DFT results

[DFT (r2SCAN)] Mg3Ag2Zn5 (P-1): free-carrier plasma frequency = 4.90 eV, Fermi velocity vF (rms) = 8.17 ×10⁵ m/s, ρ0λ product = 18.1 ×10⁻¹⁶ Ω m², minimum plasma frequency = 4.61 eV, maximum plasma energy ħω_p = 5.27 eV, ρλ product along the best axis = 16.5 ×10⁻¹⁶ Ω m²
[DFT (r2SCAN)] Sc3Rh2In4 (No. 174): free-carrier plasma frequency = 2.51 eV, Fermi velocity vF (rms) = 3.28 ×10⁵ m/s, ρ0λ product = 26.8 ×10⁻¹⁶ Ω m², minimum plasma frequency = 1.92 eV, maximum plasma energy ħω_p = 3.41 eV, ρλ product along the best axis = 13.8 ×10⁻¹⁶ Ω m²
[DFT (r2SCAN)] ordered Hf0.5Zr0.5V2 (No. 22): free-carrier plasma frequency = 1.42 eV, Fermi velocity vF (rms) = 1.15 ×10⁵ m/s, ρ0λ product = 32.1 ×10⁻¹⁶ Ω m², minimum plasma frequency = 1.09 eV, maximum plasma energy ħω_p = 1.91 eV, ρλ product along the best axis = 19.3 ×10⁻¹⁶ Ω m²
[DFT (r2SCAN)] Mg2GaAl2 (Cmmm): free-carrier plasma frequency = 8.82 eV, Fermi velocity vF (rms) = 12.5 ×10⁵ m/s, ρ0λ product = 8.28 ×10⁻¹⁶ Ω m², minimum plasma frequency = 8.22 eV, maximum plasma energy ħω_p = 9.31 eV, ρλ product along the best axis = 7.74 ×10⁻¹⁶ Ω m²
[DFT (r2SCAN)] FeNi12Ga3 (No. 123): free-carrier plasma frequency = 3.78 eV, Fermi velocity vF (rms) = 3.55 ×10⁵ m/s, ρ0λ product = 14.3 ×10⁻¹⁶ Ω m², minimum plasma frequency = 3.19 eV, maximum plasma energy ħω_p = 4.04 eV, ρλ product along the best axis = 12.6 ×10⁻¹⁶ Ω m²
[DFT (r2SCAN)] Sr2Cu2Ag (No. 71): free-carrier plasma frequency = 3.85 eV, Fermi velocity vF (rms) = 5.74 ×10⁵ m/s, ρ0λ product = 20.4 ×10⁻¹⁶ Ω m², minimum plasma frequency = 3.11 eV, maximum plasma energy ħω_p = 4.40 eV, ρλ product along the best axis = 16.9 ×10⁻¹⁶ Ω m²
[DFT (r2SCAN)] Ti11Sb5 (No. 97): free-carrier plasma frequency = 2.12 eV, Fermi velocity vF (rms) = 1.89 ×10⁵ m/s, ρ0λ product = 22.0 ×10⁻¹⁶ Ω m², minimum plasma frequency = 1.52 eV, maximum plasma energy ħω_p = 2.97 eV, ρλ product along the best axis = 12.2 ×10⁻¹⁶ Ω m²
[DFT (r2SCAN)] ScFeGe (No. 62): free-carrier plasma frequency = 2.62 eV, Fermi velocity vF (rms) = 2.60 ×10⁵ m/s, ρ0λ product = 19.6 ×10⁻¹⁶ Ω m², minimum plasma frequency = 2.27 eV, maximum plasma energy ħω_p = 3.07 eV, ρλ product along the best axis = 13.7 ×10⁻¹⁶ Ω m²